{"compound": "α-cristobalite SiO2(101) surface with 4.9 single silanol groups/nm²", "system": "reaction O-WF5* + HCOOH → O-WF4(O2CH)* + HF (co-reactant's ligand exchange; following O-H* + WF6 → O-WF5* + HF; the grafted W is bonded to one O of the surface), slab area 1.63 nm² per cell", "method": "transition-state theory on rev-vdW-DF2//r²SCAN+rVV10", "remark": "r2SCAN+rVV10 missed its lab check on barriers; a higher saddle may lie on the way; the products lie above the transition state", "log10 of the pseudo-first-order rate constant (s⁻¹) for reaction of a free site with the gas at 1 Torr and 100 °C": -4.1, "log10 of the pseudo-first-order rate constant (s⁻¹) for reaction of a free site with the gas at 1 Torr and 200 °C": -3.2, "log10 of the pseudo-first-order rate constant (s⁻¹) for reaction of a free site with the gas at 1 Torr and 300 °C": -2.5, "log10 of the pseudo-first-order rate constant (s⁻¹) for reaction of a free site with the gas at 1 Torr and 400 °C": -2.0, "lg(k/s⁻¹) for passage over the barrier from the adsorbed state at 100 °C": -2.4, "lg(k/s⁻¹) for passage over the barrier from the adsorbed state at 200 °C": 0.6}